Calculated properties

reaction Ru(PhEt)(chd)* → Ru(cyclo[C(CH2CH2)CHCHCHCHCH])(chd)* + H* on Ru(10-15) precovered with 1.2 PhEt per nm², 1.69 nm² cell, PhEt: ethylbenzene, chd: 1,3-cyclohexadiene by optB88-vdW//rev-vdW-DF2 (remark: the same calculation in rev-vdW-DF2 missed its lab check on clean surfaces' barriers) => energy of the transition state relative to the gas-phase reactant -4.07 eV, energy of the transition state less that on the clean surface, both relative to the gas 0.71 eV
reaction AlH3(N(CH3)3)* → AlH3* + N(CH3)3* on Ir(111) precovered with 1.9 hfac per nm², 1.61 nm² cell, hfac: hexafluoroacetylacetonate by RPBE//rev-vdW-DF2 (remark: the barrier may be too high, as the path starts above the reactants' lowest state; only an estimate, as no saddle converged; further bonds break past the saddle) => energy of the transition state relative to the gas-phase reactant -0.63 eV
the reaction H2O2* → OOH* + H* on Mo(110) precovered with 1.7 PhEt per nm², 1.75 nm² cell, PhEt: ethylbenzene by r²SCAN+rVV10//rev-vdW-DF2 (remark: the same calculation in rev-vdW-DF2 missed its lab check on clean surfaces' barriers; the search may have missed a lower arrangement of the layer; only an estimate, as no saddle converged; a reactant or product has no intact minimum) => energy of the transition state relative to the gas-phase reactant -0.70 eV